Compound  System  Method  Remark  Result
α-cristobalite SiO₂(101) with a surface NH₂ density of 4.9 nm⁻²  etch step (*O)3Si(OH) + H2O(g) → (*O)2Si(OH)2 + *OH (H2O breaking the Si-O back bond, with a neighbouring group of the surface as the proton's relay), 1.63 nm² cell  HSE06-D3(BJ)//r2SCAN+rVV10  r2SCAN+rVV10 missed its lab check on barriers; a higher saddle may lie on the way; the surface is metastable, as it has a lower form  activation barrier (from the adsorbed state) 1.84 eV; transition-state energy (relative to the separated reactants) 1.30 eV; reverse barrier 1.25 eV
H-covered Ge(110) with one adatom bound to each topmost Ge  etch step (*Ge)(*GeH)2Ge• + CH3F(g) → (*Ge)(*GeH)2GeF + CH3(g) (the dangling bond taking F from CH3F), 1.36 nm² cell  r2SCAN+rVV10  this method missed its lab check on barriers; semilocal DFT tends to lower or remove radicals' barriers  activation barrier (from the adsorbed state) 0.98 eV; transition-state energy (relative to the separated reactants) 0.80 eV; reverse barrier (from the adsorbed products) 1.03 eV; overall barrier (largest rise from any state to a later one, desorption included) 0.98 eV